DFT results

compound; system; functional; remark; result
4H-SiC; Cl(C)–Sc(Si) pair, 4H polytype, charge +1, spin 1/2, on the quasi-cubic site of C and the quasi-cubic site of Si, about Cs symmetry, nucleus: Si with 4 C at 1.89 to 1.90 Å and 1 Si at 2.61 Å, 2.61 Å from the atom with the most spin, mean of 2 alike; DFT-HSE06; -; "Voronoi atomic spin population ρ 0.063 electrons; site-projected net spin of s character (PAW sphere) 0.002 electrons; integrated p spin density inside the atomic PAW sphere 0.003 electrons; atomic d spin population ρd (PAW sphere) 0.017 electrons"
isolated Br atom on a free-standing pristine graphene sheet; -; transition-state theory on RPBE-D3(0) on r2SCAN+rVV10 geometries; "not checked against measurements; bonds of the sheet break open; the atom probably desorbs more easily than it passes; rough, by a factor of ten or more; no tunnelling"; "base-10 logarithm of the through-sheet barrier-crossing rate in s⁻¹ (from the landing position, 25 °C) -222.5; base-10 logarithm of the through-sheet barrier-crossing rate in s⁻¹ (from the landing position, 400 °C) -92.3"